At the DFT-r2SCAN level, Re substituting for Al in w-aluminum nitride (μ_tot(q = -1) = 1 μB, μ_tot(q = -2) = 0 μB, q = -1 in a metastable atomic configuration) (remark: this method missed its lab check) shows a transition level ε(1-/2-) measured from the VBM of 4.00 eV and a transition level ε(1-/2-) measured down from the CBM of 0.91 eV.

According to DFT (LDA), cation–anion codoped Pca2₁ ZrO₂ (V on 6.25% of cation sites, N on 3.12% of anion sites) (zero external stress, random alloy modelled by one Zr₃₀V₂O₆₂N₂ SQS) (remark: not checked against measurements) has a lattice parameter a of 5.218 Å, a cell length b of 4.997 Å and a lattice constant c of 5.020 Å.

At the B3LYP-D4/C-PCM with no outer waters level, [Sn(HPO₄)(OH)(H₂O)]- (solvent: water) (distorted trigonal pyramidal, singlet, ligand bound by 1 phosphoryl O, protonated at phosphoryl O; ligand, in any protonation state: phosphate) shows a highest normal-mode frequency (harmonic) of 3801 cm^-1.

According to RPBE ΔSCF on r2SCAN+rVV10 geometries, a Br atom (bonded to 3 W of the surface; one of 2 alike) of reacted TiBr4 (split into Br2Ti (on W) and 2 × Br (on W)) on bare W(110) (coverage 0.88 per nm²) (remark: its lab check passed, but had no case like this; other products may be lower) has a Br 3d5/2 BE (vs. EF, one-point calibration to experiment) of 69.98 eV.

According to DFT-r2SCAN, the (010) surface plane of zirconium disilicide (Cmcm) (C49 (axes c < a < b), 22.3 Å slab with a stepped termination, 3.67 × 7.37 Å cell, Si atom 0.67 Å below the outermost atom on one of the two faces) has a Bader charge of -0.48 e and a shortest Si-Si interatomic distance of 2.295 Å.

At the optB88-vdW//rev-vdW-DF2 level, atomic Al adsorbed on Pt(111) (remark: the same calculation in rev-vdW-DF2 missed its lab check) shows an E_form relative to bulk Al of -1.70 eV.

According to ωB97M-V/SMD//B3LYP-D4, the wet-etch step in which H₂O₂ cleaves the Al-N bond of Al(OH)₂(H₂O)-NHAl(OH)₂(H₂O), a cluster representing AlN, in water without breaking its own O-O bond (3 added explicit waters, c(etchant) = 1 mol/L, via initial addition of the new group to the metal) (remark: this method missed its lab check; the metal has fewer neighbors than in many solids, so may react far more easily than its film; the metal may hold too few waters; ωB97M-V's barriers on metals are below measured ones; forms with a further bridge, which can be much lower, were left out) has a largest free energy barrier at 25 °C measured from the reactants or any preceding minimum of 67.3 kJ mol⁻¹ and a decadic logarithm of the Eyring–Polanyi rate per bond in s⁻¹ at 25 °C with etchant at 1 mol dm⁻³ of 1.0.

According to LAK on r2SCAN geometries, a Ga atom (bonded to 5 O; 3.03 Å from the defect) at interstitial H (charge -1; as a hydroxyl; nearest metals Ga at 2.4 Å, In at 2.7 Å, In at 2.8 Å, Ga at 3.0 Å and Ga at 3.1 Å) in amorphous In-Ga oxide (In:Ga = 1:1) (remark: such values missed their lab check; a learned potential made the glass; it may ionize in a larger cell; metals trap two of the electrons, and in HSE06 such forms are almost never as stable as charge +1) has a ⁷¹Ga quadrupolar coupling constant C_Q of 20.8 MHz.

According to DFT-r2SCAN, an O atom (bonded to 1 Ga and 3 Zn; 2.73 Å from the defect) at interstitial H (charge -1; as H on metal; nearest metals Zn at 1.7 Å, Zn at 1.7 Å, Ga at 3.1 Å, Ga at 3.2 Å and Ga at 3.4 Å) in amorphous oxide of Ga and Zn in the atomic ratio 1:1 (remark: such values missed their lab check; a learned potential made the glass; usually not the lowest form at this charge; the sign means little, as η is near 1) has a C_Q (e²qQ/h) of ¹⁷O of -2.00 MHz and an EFG tensor asymmetry of 0.91.

According to DFT-HSE06, Pt on Si's site in zinc-blende SiGe (F-43m) (an ordered alloy, charge +1, spin 1/2, about C3v symmetry, nucleus: Pt with 4 Ge at 2.42 to 2.43 Å, part of the defect and with the most spin) (remark: transition-metal guests' couplings missed their lab check; sensitive to the k-mesh; the orbital term is left out, and may be large) has an axial component (A∥ − A_iso)/2 of the ¹⁹⁵Pt hyperfine tensor of 260 MHz.

According to DFT-r2SCAN, polar orthorhombic (Pca21) HfO2 with Y on 12.5% of the cation sites and Mo on 6.25% of the cation sites (stress-free, one quasi-random Hf26Y4Mo2O64 cell, single domain, axis 1 the long one and 3 along the polarization as counted from fluorite) (remark: not checked against measurements) has a piezoelectric strain coefficient d33 of -2.3 pm/V, a piezoelectric strain coefficient d31 of -7.4 pm/V, a piezoelectric strain coefficient d32 of -1.6 pm/V, a piezoelectric strain coefficient d15 of -5.5 pm/V, a piezoelectric strain coefficient d24 of 6.9 pm/V and a d33,f (clamped film, along c) of -4.48 pm/V.

According to DD-r2SCAN, Ca on Al's site next to Y on Al's site in alpha-Al2O3 (R-3c) (in its lowest form at each charge) (remark: not checked against measurements) has a relaxation volume of the defect with charge 0 of 24.3 Å^3.